DFT results

Calculations on V_Si near the SiO₂/Si₀.₇₅Ge₀.₂₅(110) interface (Si₀.₇₅Ge₀.₂₅ pseudomorphic to Si) (at a depth of 0.8 Å in the Si₀.₇₅Ge₀.₂₅ from interface 2, with 1 O + 3 Si as nearest neighbors) with TASK (remark: one site in one model; one charge is only metastable; includes a wider rearrangement of the stack; not converged with the cell's size; the same calculation in HSE06 missed its lab check) yield a (0/-1) charge transition level above the VBM of Si₀.₇₅Ge₀.₂₅ of 0.85 eV and a (-1/-2) charge transition level above the VBM of Si₀.₇₅Ge₀.₂₅ of 1.46 eV.